First-principles data

Task: estimate the HISS+SOC result for Na2ZnGeTe4 (I-4).
Answer: mean electron effective mass 0.97 electron masses